Calculated properties

| Compound | Symmetry | System | Functional | Remark | Result |
|---|---|---|---|---|---|
| Y2ScZr3N6 | C2/m | (010) surface, 14.7 Å film | HSE | - | theoretical band gap E_g 0.00 eV |
| KSnF3 | P2_1/m | - | CAM-B3LYP | doubtful: it relaxed to a cell whose proportions differ from the given one's by over 8% | theoretical largest E_g near the Fermi energy 7.562 eV; theoretical energy gap between occupied and unoccupied states 7.562 eV |